## TaVO4 in No. 12, evaluated at temperature T = 600 K
r2SCAN+U results
phonon thermal conductivity along the a axis: 5.9 W/m-K
lattice thermal conductivity κ_l in the b direction: 9.5 W/m-K
c-axis lattice thermal conductivity: 5.1 W/m-K

## CdSnGeAsP in No. 1
HSE06 + SOC results
S (undoped, τ ∝ 1/DOS, 300 K): -73 μV/K
S (undoped, τ ∝ 1/DOS, 600 K): -37 μV/K
S (undoped, τ ∝ 1/DOS, 900 K): -19 μV/K

## ThMn2Ge2 in I4/mmm
r2SCAN results
maximum phonon frequency: 256 cm^-1
mean vibrational frequency: 161 cm^-1
Debye characteristic temperature from the first moment of the phonon spectrum: 310 K
widest phononic band gap: 0 cm^-1
zero-point energy correction: 30.0 meV/atom
specific isochoric heat capacity c_v at T = 298 K: 0.242 J/g·K

## BaBiO2(NO3) in No. 8
r2SCAN results
RI for light linearly polarised in the direction θ = 1° (from z), φ = 0° (from x): 1.797
index of refraction for b-polarized light: 1.812
refractive index for polarisation parallel to the a-axis: 1.907